## CaGa$_2$TeO$_6$ in No. 15
r2SCAN meta-GGA results
field gradient Vzz (Ca): 3.06 ×10²¹ V/m²
field gradient's asymmetry (Ca): 0.44
quadrupole coupling size (Ca): 3.02 MHz
highest NQR line (Ca): 0.634 MHz
field gradient Vzz (Ga): 6.49 ×10²¹ V/m²
field gradient's asymmetry (Ga): 0.70

## CoSnSe3 in P21/m
r²SCAN+rVV10 results
field gradient Vzz (Co): 1.59 ×10²¹ V/m²
field gradient's asymmetry (Co): 0.38
quadrupole coupling size (Co): 16.2 MHz
highest NQR line (Co): 3.41 MHz
field gradient Vzz (Sn): -4.73 ×10²¹ V/m²
field gradient's asymmetry (Sn): 0.16

## NbWSeS$_3$ in No. 6
r²SCAN+rVV10 results
field gradient Vzz (Nb): -5.83 ×10²¹ V/m²
field gradient's asymmetry (Nb): 0.01
quadrupole coupling size (Nb): 45.1 MHz
highest NQR line (Nb): 7.52 MHz
field gradient Vzz (W): -16.7 ×10²¹ V/m²
field gradient's asymmetry (W): 0.06

## Zr2Rh12Si7 in P-3
r2SCAN meta-GGA results
field gradient Vzz (Zr): -0.94 ×10²¹ V/m²
field gradient's asymmetry (Zr): 0.00
quadrupole coupling size (Zr): 3.98 MHz
highest NQR line (Zr): 1.19 MHz

## MgAuZn2 in Pmmn
r2SCAN meta-GGA results
field gradient Vzz (Mg): 0.66 ×10²¹ V/m²
field gradient's asymmetry (Mg): 0.26
quadrupole coupling size (Mg): 3.16 MHz
highest NQR line (Mg): 0.937 MHz
field gradient Vzz (Zn): 1.05 ×10²¹ V/m²
field gradient's asymmetry (Zn): 0.99

## VNi$_{15}$Si$_4$ in No. 123
r2SCAN meta-GGA results
field gradient Vzz (V): 1.87 ×10²¹ V/m²
field gradient's asymmetry (V): 0.00
quadrupole coupling size (V): 2.35 MHz
highest NQR line (V): 0.504 MHz

## Ce2Re2Si2C in C2/m
r2SCAN meta-GGA results
field gradient Vzz (C): -3.64 ×10²¹ V/m²
field gradient's asymmetry (C): 0.39

## RaHBr in P4/nmm
r²SCAN+rVV10 results
field gradient Vzz (Br): -0.83 ×10²¹ V/m²
field gradient's asymmetry (Br): 0.00
quadrupole coupling size (Br): 6.23 MHz
highest NQR line (Br): 3.11 MHz